CuGaSTe [Cc] by PBEsol → orientationally averaged effective hole mass (harmonic average) 0.215 m_e, G_Hill 30.74 GPa, E_VRH 80.49 GPa, VRH Poisson's ratio 0.309, longitudinal sound velocity v_l (polycrystalline) 4.522 km s⁻¹
rubidium orthosilicate (Rb4SiO4) [P-1, #2] by r2SCAN (remark: doubtful) → orientationally averaged effective hole mass (harmonic average) 5.041 m_e
ordered GeTe0.5S1.5 [C2, #5] by PBEsol (remark: doubtful) → orientationally averaged effective hole mass (harmonic average) 1.125 m_e
YGaI4 [C2/m] by r2SCAN+rVV10 → orientationally averaged effective hole mass (harmonic average) 0.508 m_e
Pt4I3Br9 [P1] by r2SCAN → orientationally averaged effective hole mass (harmonic average) 1.031 m_e, alloy formation enthalpy from the C2/c parent compounds PtI3 and PtBr3 -11.63 meV per atom
K4Zn2PbSn [Amm2, #38] by EV93 → orientationally averaged effective hole mass (harmonic average) 0.854 m_e
MgZn4S4Se [Imm2, #44] by PBEsol → orientationally averaged effective hole mass (harmonic average) 0.435 m_e, G_Hill 28.77 GPa, E_VRH 76.07 GPa, VRH Poisson's ratio 0.322, longitudinal sound velocity v_l (polycrystalline) 5.232 km s⁻¹
SbNS [P21/c, #14] by rev-vdW-DF2 → orientationally averaged effective hole mass (harmonic average) 0.387 m_e
Sc6Bi2Se11S [Pm] by PBEsol → orientationally averaged effective hole mass (harmonic average) 0.552 m_e, alloy formation enthalpy from the P21/m parent compounds Sc3BiS6 and Sc3BiSe6 -1.806 meV per atom
AsSe2 [C2/m, #12], sheet, 2 layers by rVV10 → orientationally averaged effective hole mass (harmonic average) 0.303 m_e
Ge2N2S [Cmc21, #36] by r2SCAN (remark: doubtful) → orientationally averaged effective hole mass (harmonic average) 0.982 m_e
Ca3Y3As2PS3 [Cm, #8] by PBEsol (remark: doubtful: the gap is so narrow that the bands may be inverted) → orientationally averaged effective hole mass (harmonic average) 0.364 m_e